Calculated properties

AgGaSSe in C2/m was studied in r²SCAN+rVV10, where its lowest optical phonon at the zone centre (negative if imaginary) equals 18.74 cm⁻¹.
cubic Co2Si in #225 (under biaxial strain of +2% in the (001) plane) was studied in DFT-PBEsol, where its lowest optical phonon at the zone centre (negative if imaginary) equals 228.5 cm⁻¹.
Within DFT (LDA), CO2 in Pa-3 (at 2 GPa) is found to have a lowest optical phonon at the zone centre (negative if imaginary) of 102.0 cm⁻¹.
NaCu3S2 in P-3m1 was studied in PET-OMAD-S (machine-learned potential), where its lowest optical phonon at the zone centre (negative if imaginary) equals -33.44 cm⁻¹.
In3AlP3Sb in Cm was studied in DFT-PBEsol, where its lowest optical phonon at the zone centre (negative if imaginary) equals 33.95 cm⁻¹.
Within PET-OMat-S (machine-learned potential), rhombohedral ordered PbGe0.5Sn0.5 in #166 is found to have a lowest optical phonon at the zone centre (negative if imaginary) of 10.64 cm⁻¹.
monoclinic Cu2HgGeTe2SSe in #8 (-2.4% strain applied along the [001] axis) was studied in DFT-PBEsol, where its lowest optical phonon at the zone centre (negative if imaginary) equals 28.40 cm⁻¹.
Within DFT-PBEsol, monoclinic Cd2Hg2ZnSe5 in #8 (under biaxial strain of +0.75% in the (001) plane) is found to have a lowest optical phonon at the zone centre (negative if imaginary) of 23.58 cm⁻¹.
Within DFT-PBEsol, orthorhombic La2LuNi2 in #65 is found to have a lowest optical phonon at the zone centre (negative if imaginary) of 72.66 cm⁻¹, an electron-phonon coupling constant λ of 0.558 and an electrons' mean free path at 300 K of 3.068 nm.
Within DFT-r2SCAN, AgCu5 in P4/mmm (+1.5% uniaxial strain along [110]) is found to have a lowest optical phonon at the zone centre (negative if imaginary) of 80.64 cm⁻¹.
CuAlS2 in P-4m2 was studied in DFT-PBEsol, where its lowest optical phonon at the zone centre (negative if imaginary) equals 97.80 cm⁻¹, its mean lattice thermal conductivity at 300 K equals 11.79 W/(m K), its lattice thermal conductivity across the c axis at 300 K equals 12.76 W/(m K), its lattice thermal conductivity along the c axis at 300 K equals 9.836 W/(m K) and its mean lattice thermal conductivity at 300 K with a single isotope of each element equals 11.88 W/(m K).
tetragonal CoNi5 in #123 (+1.6% strain applied along the [110] axis) was studied in MEAM (force field), where its lowest optical phonon at the zone centre (negative if imaginary) equals 106.3 cm⁻¹.
Within DFT-PBEsol, GdScO2 in R-3m (at 4 GPa) is found to have a lowest optical phonon at the zone centre (negative if imaginary) of 129.3 cm⁻¹.
Within DFT-r2SCAN, tetragonal HfZrSi2O8 in #82 (under biaxial strain of +2.4% in the (001) plane) is found to have a lowest optical phonon at the zone centre (negative if imaginary) of 167.0 cm⁻¹, a mean lattice thermal conductivity at 300 K of 10.96 W/(m K), a lattice thermal conductivity across the c axis at 300 K of 11.60 W/(m K), a lattice thermal conductivity along the c axis at 300 K of 9.700 W/(m K) and a mean lattice thermal conductivity at 300 K with a single isotope of each element of 11.06 W/(m K).
Within CHGNet 0.3.0+D3(BJ) (machine-learned potential), Cs2KMoBrF5 in I4mm (+1.5% biaxial strain in the (001) plane) is found to have a lowest optical phonon at the zone centre (negative if imaginary) of 30.80 cm⁻¹.
rhombohedral ordered Hg0.4Zn0.6S in #160 was studied in DFT-PBEsol, where its lowest optical phonon at the zone centre (negative if imaginary) equals 20.71 cm⁻¹, its lattice thermal conductivity across the c axis at 300 K equals 2.058 W/(m K) and its mean lattice thermal conductivity at 300 K with a single isotope of each element equals 1.562 W/(m K).